Simulation summary

| Compound | System | Theory | Remark | Tantalum-181 axial hyperfine constant (A∥ − a)/2 [MHz] |
|---|---|---|---|---|
| monoclinic zirconium oxide | lanthanum substituting for zirconium adjacent to tantalum substituting for zirconium, charge +1, spin 1/2, about C1 symmetry, nucleus: Ta with 7 O at 1.90 to 2.33 Å, part of the defect, 2.12 Å from the atom with the most spin | r2SCAN on HSE06 geometries | transition-metal guests' couplings missed their lab check; a lower, rearranged state exists; the isotropic part lacks core polarization; in a test radical the isotropic part was over 25% off the all-electron value | 2.63 |